Computed values

Calculations on a neutral Se vacancy in Ag2HgSe2 in C2/m (35-atom cell) with optPBE-vdW yield a calculated widest gap near the Fermi level of 0.888 eV and a calculated gap between filled and empty levels of 0.888 eV.
With r2SCAN, we obtain for Y$_{\mathrm{Zr}}$ in ZrInSb$_2$ in #38 (substitution level 1/6) a density of states within about 0.4 eV of the Fermi level of 0.360 states/eV per atom.
With r2SCAN, we obtain for Va$_{\mathrm{In}}^{×}$ (site 2 of 2) in CaIn$_6$Sn in #123 (32-atom host supercell) a mean outward shift of the defect site's first shell of neighbours of -0.062 Å and a largest shift of a host atom of 0.235 Å.
Calculations on a neutral Pt interstitial in SrZr2Pt2 in I4/mmm (25-atom cell, from the pure elements) with vdW-DF3-opt2 (remark: doubtful: it includes the strain energy of another functional's geometry) yield a defect formation energy of -0.62 eV.
Calculations on C$_{\mathrm{i}}^{×}$ in Mg$_2$NiIn$_8$ in #123 (pure-element reservoirs, 33-atom supercell) with SOGGA (remark: doubtful: it includes the strain energy of another functional's geometry) yield a defect formation energy of 2.65 eV.
Calculations on a (110)-oriented surface of Co$_2$Pt$_2$Ni$_7$ in #12 (film thickness 9.7 Å) with HSE06 yield a work function of 4.15 eV.
With SCAN+rVV10, we obtain for a (100)-oriented surface of Ca$_2$AsH in #129 (film thickness 10.9 Å) (remark: doubtful: it includes the strain energy of another functional's geometry) a surface energy of 0.76 J/m2.
With HSE06, we obtain for elpasolite-type K2LiFeF6 in Fm-3m a calculated widest gap near the Fermi level of 4.995 eV, a calculated gap between filled and empty levels of 4.995 eV and a largest spin moment on one atom of 4.333 μB.